Simulation summary

potassium lithium gallium fluoride K4LiGaF8 (C2/m) | PET-MAD-S 1.6 (machine-learned potential) | shear modulus (Hill average) 21.22 GPa | Young's modulus (Hill average) 54.25 GPa | Poisson's ratio (Hill average) 0.278 | longitudinal speed of sound in a polycrystal 4.744 km/s | transverse speed of sound in a polycrystal 2.630 km/s | elastic Debye temperature 354.6 K